Benchmark for NdH3O3 (P63/m)

Lattice constant c: calculated: PBEsol 3.662 Å | expt.: 3.74 Å (Y(OH)3 type); 3.739 Å (hexagonal)